Simulation summary

formula; symmetry; case; method; remark; result
As dangling bond (backed by one As, one Ga and one In) with added F near the interface of Al2O3 on As-terminated In0.5Ga0.5As(001); -; interface 1 (Al2O3 on the upper As-terminated In0.5Ga0.5As(001) face), 0.9 Å into the In0.5Ga0.5As; HSE06; "one site in one model; the passivant doesn't stay bonded at the defect; the defect moves or rebonds away from this site"; "net spin moment of the cell at charge -1 1 Bohr magnetons; d(F–Al), shortest bond of the F atom, q = -1 1.681 angstrom; IAO-based partial atomic charge on F at total charge -1 -0.58 e; largest atomic Hirshfeld spin population, on As, charge state -1 0.54 Bohr magnetons"
wurtzite AlN; P63mc; Sb on N's site, in its lowest form at each charge; HSE06; "it may have changed its form; not checked against measurements"; thermodynamic transition level ε(+2/+1) relative to the valence band maximum under -2% biaxial strain in the (001) plane 1.869 eV
monoclinic Hf0.5Zr0.5O2, space group P21/c, doped with strontium (3.12% of cation sites) and containing 1.56% compensating oxygen vacancies; -; εxx = εyy = +1% referred to the polar phase's (111) plane, this phase's own lowest-energy orientation, one SQS realization, Zr16Hf15SrO63; r2SCAN+rVV10; not checked against measurements; calculated band-gap energy (counting any defect levels) 4.06 eV
*CCHCH2CH(O)CHC → *CCHCH(O)CH2CC + *H over W(110); -; -; rev-vdW-DF2; this method missed its lab check; activation barrier relative to the adsorbed reactant 0.51 eV
Mo(HCl)(NH)Cl4* → Mo(NH)Cl4* + HCl* on the Mo/N-terminated β-Mo2N(001) surface; -; -; optB88-vdW//rev-vdW-DF2; the same calculation in rev-vdW-DF2 missed its lab check; activation barrier relative to the adsorbed reactant 0.52 eV
Al; Fm-3m, #225; cleavage through a sheet of interstitial H in the (111) plane, H coverage 4.84 atoms nm⁻² or 1 per 3 primitive 1×1 cells, no net cell charge, cleavage through a 2.30 Å interlayer gap; r2SCAN+rVV10 on r2SCAN geometries; -; "segregation energy per H atom from the bulk to the relaxed fracture surface (negative for an embrittler) -0.59 eV; relaxed (W_sep − W_sep,pure)/W_sep,pure -20.8 %"
dissociative (e,2e) reaction of gas-phase BFBr2 leading to neutral BFBr and the Br⁺ ion; -; -; r2SCAN-D4//ωB97X-D3(BJ); not checked against measurements; 0 K thermochemical threshold energy 16.03 eV
Al in the Σ5 (001) twist grain boundary of BCC Mo; -; one segregated atom for every 0.99 nm² of boundary; r2SCAN; this method missed its lab check; solute binding energy at the most stable site relative to a substitutional site in bulk Mo, negative if bound -0.29 eV
amorphous oxide with a metal composition of In:Ga:Zn = 4:1:1; -; "In atom (neighbours O at 2.10, 2.12, 2.12, 2.26 and 2.32 Å; nearest metal In at 3.17 Å; 2.23 Å from the defect) with the most spin in its sphere at an O vacancy (charge +1; the missing O was bonded to 4 In; nearest metals In at 2.2 Å, In at 2.2 Å, In at 2.3 Å, In at 2.7 Å and In at 3.8 Å)"; LAK on r2SCAN geometries; "not checked against measurements; a learned potential made the glass; it may ionize in a larger cell; the isotropic part lacks core polarization; this form is never the stable one in HSE06"; "isotropic hyperfine parameter a for In-115 1567 MHz; A_min(¹¹⁵In) (hyperfine principal value of smallest magnitude) 1524 MHz; ¹¹⁵In hyperfine coupling tensor principal component (intermediate in magnitude) 1528 MHz; ¹¹⁵In hyperfine coupling tensor principal component (largest in magnitude) 1649 MHz"
SiI4 on Ru(0001)-(1×1)-H with H in fcc hollow sites; -; non-dissociative adsorption, θ = 0.99 nm⁻²; r2SCAN+rVV10; "not checked against measurements; at best metastable, as a reacted form is lower in r2SCAN+rVV10"; ΔE_ads (negative means binding) -0.67 eV
gas-phase reaction Hf(CH3O)(MeCp)2(CH3) + cyclo[NHSiH2NHSiH2] → Hf(NHSiH2NHSiH2CH3)(CH3O)(MeCp)2; -; "second reactant: a molecular model of a silazane ring of two Si; surface modeled: silicon nitride"; ωB97X-D3(BJ); -; "distance in the product between the formerly bonded Hf and C atoms 4.37 angstrom; Hf–C Mayer bond order in the product (broken bond) 0.00; Hf-N distance in the product (new bond) 2.10 angstrom; Mayer bond order of the product's new hafnium–nitrogen bond 0.99; Si-C distance in the product (new bond) 1.86 angstrom; Mayer bond order of the product's new silicon–carbon bond 1.13"
monoclinic (P21/c) ZrO2 with Sm on 18.8% of the cation sites and compensating vacancies on 4.69% of the O sites; -; stress-free, one quasi-random Zr26Sm6O61 cell; HSE06; -; "⟨ε^S⟩, static relative permittivity 19.2; lowest principal static dielectric constant at constant strain 17.0; intermediate principal static κ at fixed strain 19.8; largest principal static dielectric constant at fixed strain 20.9"
N vacancy near the Si3N4/polar-Al0.25Ga0.75N interfaces; -; 1.4 Å into the amorphous Si3N4 from interface 2, the N face, (000-1), of Al0.25Ga0.75N against Si3N4, total charge +2, reaction: H in the N vacancy → the vacancy + H on a nearby anion; r2SCAN + harmonic transition-state theory; "one path at one site in one model; only H's modes are counted; no tunnelling; not checked against measurements"; "kH/kD for the forward reaction at 125 °C 2.7; kH/kD for the forward reaction at 400 °C 1.9; ratio of reverse rate constants for H and D, kr(H)/kr(D), at 125 °C 5.1; ratio of reverse rate constants for H and D, kr(H)/kr(D), at 400 °C 2.7"
initially clean Ge(100)-p(2×2) with buckled dimers after adsorption of 1.6 HCl molecules per nm²; -; removal of one surface atom as GeCl2(g), A = 1.28 nm² per surface cell; HSE06//r2SCAN+rVV10; "not checked against measurements; an upper bound"; minimum removal energy over the sites sampled, any ligands coming from the surface 3.57 eV
rhombohedral Sb2Te3; -; Al in an interstitial position; HSE06; "an unsure finite-size correction; a lower state may be missing; spin-orbit coupling matters here, and is left out; a charge may not be stable; this method missed its lab check"; "charge-state transition level (3+/1+) referenced to the VBM 0.09 eV; charge-state transition level (3+/1+) under the CBM 0.34 eV"
gaseous BF3(OH2); -; name: aquatrifluoroboron; r2SCAN-D4//ωB97X-D3(BJ); "not checked against measurements; not a one-electron transition, so may not be a spectrum's first strong band"; vertical photodetachment energy of the anion (loosely associated fragments) 5.39 eV
CH3C + O → CH2C + OH reaction with all species adsorbed on Co(0001); -; -; rev-vdW-DF2; -; "breaking C-H bond distance at the TS 1.48 angstrom; H–O distance in the transition state, forming bond 1.19 angstrom; magnitude of the imaginary vibrational wavenumber at the saddle point, slab kept rigid 1480 cm-1; net Bader charge of the adsorbate at the transition state -1.16 e; ΔZPE‡ (forward) -0.17 eV"
anatase TiO2 with 4 interstitial H and 1 Ti vacancy in 8 formula units; -; lowest-energy configuration found, zero stress, space group P1; r2SCAN+rVV10; not checked against measurements; "O character of the VBM 0.98; relative contribution of Ti orbitals to the CB edge 0.98"
the Σ7 (321) twin boundary in B20 CoSi; -; -; r2SCAN; not checked against measurements; W_sep (perfect crystal, cleaved on the boundary planes) 4.64 J/m2
β-Si3N4(0001) functionalized with NH2 at 6.0/nm² and NH at 6.0/nm²; -; "band of the N-H stretch of hydrogen-bonded NH bonded to two Si (the lower in wavenumber of 2 such; one mode per cell) at the reacting site after the step N-H* + SiMe3Cl → N-SiMe2Cl* + CH4, A_cell = 1.5 nm²"; r2SCAN+rVV10; the product may have lower forms; "mean length of the bonds involved in the stretch 1.032 angstrom; axial component of the bond's Cartesian interatomic force constant 33.1 eV/Å²; H···N H-bond distance 1.83 angstrom"
monoclinic Ga2O3; -; native O interstitial adjacent to a Si-for-Ga substitution, charge 0, spin 1/2, on the Ga site with 4 O at a mean 1.84 Å, about C1 symmetry, nucleus: Ga with 6 O at 1.93 to 2.12 Å, 2.6 Å from the atom with the most spin; DD-PBE0 on HSE06 geometries; "this charge is never the stable one; the isotropic part lacks core polarization"; "Fermi contact term for ⁶⁹Ga -21.6 MHz; anisotropic part (A∥ − a_iso)/2 of the ⁶⁹Ga hyperfine interaction -0.52 MHz"
single interstitial Rh atom in a-SiO2; -; q = -1, average of the lowest-energy sites of the cells; r2SCAN; "this method missed its lab check; a learned potential made the glass"; shortest interatomic distance from Rh 2.00 angstrom
wurtzite ZnO; P6_3mc, #186; Li in an interstitial position adjacent to a S-for-O substitution, defect charge of +1; r2SCAN; such values missed their lab check, which had only other elements; "initial-state Zn 2p core-level binding-energy shift relative to the perfect crystal, averaged over 2 atoms 2.0 Å from the defect center 1.25 eV; Zn 2p XPS binding energy shift from the pristine host (initial-state approximation, one atom 2.6 Å away from the defect center) 0.83 eV; initial-state Zn 2p core-level binding-energy shift relative to the perfect crystal, averaged over 2 atoms 3.0 Å from the defect center 0.80 eV; Zn 2p XPS binding energy shift from the pristine host (initial-state approximation, one atom 3.3 Å away from the defect center) 0.78 eV; initial-state Zn 2p core-level binding-energy shift relative to the perfect crystal, averaged over 2 atoms 3.5 Å from the defect center 0.68 eV"
a-SiO2 (4.1 OH/nm²); -; "band of the Si-O stretch of OH bonded to Si (mixed with the bend of OH bonded to Si; wag of SiH2 bonded to two O; the lower in wavenumber of 2 such; one mode per cell) at the reacting site after the step O-H* + O-SiH3* → (O)2SiH2* + H2 (earlier: SiH3(NiPr2) binds at O-H and loses NiPr2 as HNiPr2), A_cell = 1.5 nm²"; PBEsol; "one small patch, and a learned potential made the glass; the product may have lower forms"; mean length of the bonds involved in the stretch 1.614 angstrom